Calculated properties

When URuSb2 [P4/nmm] is calculated with r²SCAN (remark: doubtful), the energy of formation is -0.5 eV/atom.
We ran MACE-MPA-0+D3(BJ) (machine-learned potential) on silver tricyanomethanide [Ima2] (biaxial ε∥ = +1.6%, (010) plane) and found that its energy relative to the unstrained cell is 2.443 meV/atom and its mean in-plane stress, positive in tension is 1.596 GPa.